Calculated properties

[r2SCAN+D4] α-Bi2SeO5 (space group Aem2), (100) biaxial strain, ε = -3%: hole effective mass (harmonic mean over directions) = 1.887 m0